Calculated properties

HSE06 hybrid DFT predicts that huanghoite (BaCe(CO$_{3}$)$_{2}$F) has a calculated direct band gap of 4.65 eV.

r2SCAN meta-GGA predicts that Y$_{2}$Rh$_{5}$GeB$_{2}$ (No. 127) has an EFG V$_{zz}$ (B) of -0.44 ×10²¹ V/m², an EFG asymmetry parameter η at the B site of 0.23, a magnitude of the B quadrupole coupling constant of 0.429 MHz and a highest nuclear quadrupole resonance frequency of boron of 0.217 MHz.

r2SCAN meta-GGA predicts that Na$_{2}$Pd$_{2}$NpS$_{4}$ (No. 12) has a total DOS at the Fermi energy calculated with SOC of 0.33 per eV per atom.

r2SCAN meta-GGA predicts that Ba$_{2}$EuReO$_{6}$ (No. 87) has a volume-normalized absorption cross section of a small nanosphere in water (400–700 nm) of 0.16 μm²/μm³ and a volume-normalized absorption cross section of a small nanosphere in water (700–1350 nm) of 16 μm²/μm³.

r2SCAN+rVV10 gives Rb2KTl3Cl6 (C2/m) an E(VB) − E(VB−1) of 0.00 eV.

r2SCAN meta-GGA gives Mg$_{3}$Ni$_{7}$As$_{4}$ (No. 12) a bulk modulus of 131 GPa.

HSE06 hybrid DFT gives Tl$_{2}$CoBr$_{4}$ (No. 11) a calculated band gap of 3.60 eV.

r2SCAN meta-GGA gives SrCa$_{2}$PdPt$_{8}$ (No. 166) a volume-normalized absorption cross section of a small nanosphere in water (400–700 nm) of 18 μm²/μm³ and a volume-normalized absorption cross section of a small nanosphere in water (700–1350 nm) of 4.0 μm²/μm³.